When Rh5CuAl6 (Cmmm) is calculated with SevenNet-l3i5 (machine-learned potential), the arithmetic mean of the Voigt and Reuss shear moduli is 32.44 GPa, the Young's modulus (Voigt–Reuss–Hill average) is 92.03 GPa, the ν_VRH is 0.418, the polycrystalline longitudinal elastic wave velocity v_l is 5.536 km/s, the speed of sound (shear waves, polycrystal) is 2.072 km/s and the Debye temperature from elastic constants is 293.7 K.

We ran r2SCAN on orthorhombic InCuPbS₃ (Cmcm, No. 63) and found that its harmonic average of the effective mass of holes over crystal directions is 1.415 mₑ.

When orthorhombic Bi₂TeO₆ (Aea2, No. 41) (ε_biax = +0.75% in the (001) plane) is calculated with PBEsol, the calculated minimum direct energy gap is 1.264 eV.

We ran PBE0 on triclinic C₅₄H₅₈Si₂ (P1̄, No. 2) and found that its calculated minimum direct energy gap is 1.668 eV.

We ran LDA on monoclinic Ge₇Se₆Te (C2/m, No. 12) (remark: doubtful: it includes the strain energy of another functional's geometry) and found that its formation energy per atom is -0.20 eV/atom.

We ran MVS on tetragonal NbWPt₆ (P4/mmm, No. 123) and found that its DOS within ~0.2 eV of E_F is 1.428 states/eV per atom.

In the lab, unstrained Cu2ZnGeS4 (stannite, I-42m) shows a band gap of 2.25 eV (300 K, direct). We ran HSE06 on stannite CZGS (I4̄2m, No. 121) (under uniaxial strain of +2% in the [001] direction) and found that its calculated energy band gap is 1.79 eV.

When monoclinic Ag₂Sb₂MnSe₆ (C2/c, No. 15) is calculated with HSE06, the magnetic moment is 0.38 μB per atom.

When HfTiO4 (P-421m) is calculated with r2SCAN, the V/N is 11.4 Å3/atom.

When monoclinic Ag₅Cu₃ (P2/m, No. 10) is calculated with PBEsol, the lowest optical-branch frequency at the BZ center (negative for an imaginary mode) is 57.01 cm⁻¹.

When monoclinic NiSn (C2/m, No. 12) is calculated with LDA, the DOS within ~0.2 eV of E_F is 0.344 states/eV per atom.

We ran PET-OMAD-S (machine-learned potential) on tetragonal La₂InO₂ (I4/mmm, No. 139) (+1.6% (001) biaxial strain, out-of-plane dimension fixed) and found that its elastic strain energy is 5.976 meV per atom and its direction-averaged in-plane stress σ_ip (positive for tension) is 2.001 GPa.